First-principles data

Task: estimate the r²SCAN result for CoNiIr4 (Cmc21).
Answer: Co 3d orbital occupancy per atom 7.7, centroid of the occupied Co 3d PDOS (EF = 0) -2.69 eV, Ni 3d orbital occupancy per atom 8.8, centroid of the occupied Ni 3d PDOS (EF = 0) -2.19 eV, Ir 5d orbital occupancy per atom 7.9 and centroid of the occupied Ir 5d PDOS (EF = 0) -3.91 eV

Q: What does r²SCAN give for monoclinic Ag2F5 (C2/c)?
A: The Ag 4d orbital occupancy per atom is 9.1, the centroid of the occupied Ag 4d PDOS (EF = 0) is -3.21 eV, the F 2p orbital occupancy per atom is 5.6 and the centroid of the occupied F 2p PDOS (EF = 0) is -3.44 eV.

Task: estimate the r²SCAN+rVV10 result for monoclinic P4O6S (P2_1/c).
Answer: P 3p orbital occupancy per atom 1.6, VBM-referenced center of mass of the occupied P 3p partial DOS -4.74 eV, O 2p orbital occupancy per atom 4.6, VBM-referenced center of mass of the occupied O 2p partial DOS -4.89 eV, S 3p orbital occupancy per atom 4.5 and VBM-referenced center of mass of the occupied S 3p partial DOS -1.58 eV

Q: What does r²SCAN give for orthorhombic Pd8AgBi2 (Immm)?
A: The Pd 4d orbital occupancy per atom is 9.4, the centroid of the occupied Pd 4d PDOS (EF = 0) is -2.51 eV, the Ag 4d orbital occupancy per atom is 9.8, the centroid of the occupied Ag 4d PDOS (EF = 0) is -4.24 eV, the Bi 6s orbital occupancy per atom is 1.7 and the centroid of the occupied Bi 6s PDOS (EF = 0) is -11.47 eV.

Q: What does r²SCAN give for Sr2Ir3Al9 (C2/c)?
A: The Ir 5d orbital occupancy per atom is 8.2, the centroid of the occupied Ir 5d PDOS (EF = 0) is -3.01 eV, the Al 3p orbital occupancy per atom is 2.2 and the centroid of the occupied Al 3p PDOS (EF = 0) is -3.28 eV.

Task: estimate the r²SCAN result for monoclinic Na3AgF6 (P2_1/c).
Answer: Ag 4d orbital occupancy per atom 8.9, VBM-referenced center of mass of the occupied Ag 4d partial DOS -3.53 eV, F 2p orbital occupancy per atom 5.7 and VBM-referenced center of mass of the occupied F 2p partial DOS -2.23 eV

Q: What does r²SCAN give for orthorhombic Ti3MnAl2 (Cmmm)?
A: The Ti 3d orbital occupancy per atom is 3.0, the centroid of the occupied Ti 3d PDOS (EF = 0) is -2.01 eV, the Mn 3d orbital occupancy per atom is 6.0, the centroid of the occupied Mn 3d PDOS (EF = 0) is -1.92 eV, the Al 3p orbital occupancy per atom is 2.5 and the centroid of the occupied Al 3p PDOS (EF = 0) is -3.19 eV.

Q: What does r²SCAN give for monoclinic Sc3Pd2Ga4 (C2/m)?
A: The Ga 4p orbital occupancy per atom is 2.4 and the centroid of the occupied Ga 4p PDOS (EF = 0) is -2.83 eV.

Q: What does r²SCAN give for hexagonal Y2CS (P6_3/mmc)?
A: The Y 4d orbital occupancy per atom is 1.8, the C 2p orbital occupancy per atom is 3.4, the VBM-referenced center of mass of the occupied C 2p partial DOS is -0.98 eV, the S 3p orbital occupancy per atom is 4.8 and the VBM-referenced center of mass of the occupied S 3p partial DOS is -3.40 eV.

Task: estimate the r²SCAN result for rhombohedral CaHfO3 (R-3).
Answer: Hf 5d orbital occupancy per atom 1.7, VBM-referenced center of mass of the occupied Hf 5d partial DOS -2.47 eV, O 2p orbital occupancy per atom 5.1 and VBM-referenced center of mass of the occupied O 2p partial DOS -1.46 eV

Q: What does r²SCAN give for monoclinic Th2CoNi (P2_1/m)?
A: The Th 6d orbital occupancy per atom is 3.0, the centroid of the occupied Th 6d PDOS (EF = 0) is -2.36 eV, the Th 5f orbital occupancy per atom is 0.6, the centroid of the occupied Th 5f PDOS (EF = 0) is -1.67 eV, the Co 3d orbital occupancy per atom is 7.9 and the centroid of the occupied Co 3d PDOS (EF = 0) is -1.76 eV.

Task: estimate the r²SCAN result for Sc9Ni5Ge8 (Immm).
Answer: Ge 4p orbital occupancy per atom 3.3 and centroid of the occupied Ge 4p PDOS (EF = 0) -3.08 eV

Task: estimate the r²SCAN+rVV10 result for orthorhombic NbW2MoS8 (Pmm2).
Answer: Nb 4d orbital occupancy per atom 4.1, W 5d orbital occupancy per atom 4.9, Mo 4d orbital occupancy per atom 5.1, centroid of the occupied Mo 4d PDOS (EF = 0) -3.38 eV, S 3p orbital occupancy per atom 4.3 and centroid of the occupied S 3p PDOS (EF = 0) -3.50 eV

Task: estimate the r²SCAN result for monoclinic Tm2Rh3Ge5 (C2/c).
Answer: Tm 5d orbital occupancy per atom 2.1, centroid of the occupied Tm 5d PDOS (EF = 0) -2.98 eV, Rh 4d orbital occupancy per atom 8.4, centroid of the occupied Rh 4d PDOS (EF = 0) -3.21 eV, Ge 4s orbital occupancy per atom 1.3 and centroid of the occupied Ge 4s PDOS (EF = 0) -9.31 eV

Q: What does r²SCAN give for Y4Ag3In2 (C2/m)?
A: The Y 4d orbital occupancy per atom is 2.1, the centroid of the occupied Y 4d PDOS (EF = 0) is -2.01 eV, the Ag 4d orbital occupancy per atom is 9.7, the centroid of the occupied Ag 4d PDOS (EF = 0) is -5.33 eV, the In 5s orbital occupancy per atom is 1.2 and the centroid of the occupied In 5s PDOS (EF = 0) is -5.87 eV.

Q: What does r²SCAN+U give for tetragonal BaLa2Mn2O7 (I4/mmm)?
A: The Mn 3d orbital occupancy per atom is 4.9, the centroid of the occupied Mn 3d PDOS (EF = 0) is -4.42 eV, the O 2p orbital occupancy per atom is 5.0 and the centroid of the occupied O 2p PDOS (EF = 0) is -3.86 eV.

Q: What does r²SCAN+rVV10 give for monoclinic Ba6Te3SeI2 (C2/m)?
A: The Ba 5p orbital occupancy per atom is 6.0, the centroid of the occupied Ba 5p PDOS (EF = 0) is -15.00 eV, the Te 5s orbital occupancy per atom is 1.8, the centroid of the occupied Te 5s PDOS (EF = 0) is -11.76 eV, the Te 5p orbital occupancy per atom is 5.4 and the centroid of the occupied Te 5p PDOS (EF = 0) is -3.49 eV.

Task: estimate the r²SCAN result for trigonal BiGaTeO6 (P-31c).
Answer: O 2p orbital occupancy per atom 5.0 and VBM-referenced center of mass of the occupied O 2p partial DOS -3.16 eV

Task: estimate the r²SCAN result for beta-AgGaO2.
Answer: O 2p orbital occupancy per atom 5.0 and VBM-referenced center of mass of the occupied O 2p partial DOS -3.06 eV

Task: estimate the r²SCAN result for orthorhombic SrNi3Ir2 (Cmcm).
Answer: Ni 3d orbital occupancy per atom 8.8, centroid of the occupied Ni 3d PDOS (EF = 0) -1.91 eV, Ir 5d orbital occupancy per atom 8.1 and centroid of the occupied Ir 5d PDOS (EF = 0) -3.39 eV

Task: estimate the r²SCAN result for Gd4Cu2O (I4/mmm).
Answer: Gd 5d orbital occupancy per atom 2.1, centroid of the occupied Gd 5d PDOS (EF = 0) -1.67 eV, Gd 4f orbital occupancy per atom 7.0, centroid of the occupied Gd 4f PDOS (EF = 0) -5.44 eV, Cu 3d orbital occupancy per atom 9.6 and centroid of the occupied Cu 3d PDOS (EF = 0) -3.13 eV

Q: What does r²SCAN give for triclinic Na3LiRuO5 (P-1)?
A: The Ru 4d orbital occupancy per atom is 5.4, the VBM-referenced center of mass of the occupied Ru 4d partial DOS is -4.76 eV, the O 2p orbital occupancy per atom is 5.0 and the VBM-referenced center of mass of the occupied O 2p partial DOS is -2.59 eV.

Q: What does r²SCAN give for HfMo2Ga2 (P4/mbm)?
A: The Hf 5d orbital occupancy per atom is 2.9, the centroid of the occupied Hf 5d PDOS (EF = 0) is -2.41 eV, the Mo 4d orbital occupancy per atom is 5.4, the centroid of the occupied Mo 4d PDOS (EF = 0) is -2.27 eV, the Ga 4s orbital occupancy per atom is 1.0 and the centroid of the occupied Ga 4s PDOS (EF = 0) is -7.64 eV.

Task: estimate the r²SCAN result for orthorhombic Pd3PtZn4 (Pmmm).
Answer: Pd 4d orbital occupancy per atom 9.6, centroid of the occupied Pd 4d PDOS (EF = 0) -3.34 eV, Pt 5d orbital occupancy per atom 9.3, centroid of the occupied Pt 5d PDOS (EF = 0) -3.62 eV, Zn 3d orbital occupancy per atom 10 and centroid of the occupied Zn 3d PDOS (EF = 0) -7.54 eV